First-principles data

We ran r2SCAN+U on Na2CuO2 in Cmc21 and found that its maximum on-site magnetic moment is 0.62 μB, its saturation magnetization is 0.00 T and its energy advantage of parallel spin alignment over the best alternative arrangement is -7 meV per magnetic atom.

When CrScF$_5$ in #15 is calculated with r2SCAN+U, the V/N is 15 A^3/atom.

We ran r2SCAN meta-GGA on MoTaO in #4 and found that its crystallographic density D$_x$ is 11.68 g/cm3, its E$_{hull}$ (compound itself excluded from the hull) is 129 meV/atom, its cohesive energy (E$_{coh}$) is 6.89 eV per atom and its D(E$_F$) is 0.39 per eV per atom.

When ZnPt$_2$Ni in #123 is calculated with r2SCAN meta-GGA, the crystallographic density D$_x$ is 15.67 g/cm3, the E$_{hull}$ (compound itself excluded from the hull) is 18 meV/atom, the cohesive energy (E$_{coh}$) is 4.74 eV per atom and the D(E$_F$) is 0.54 per eV per atom.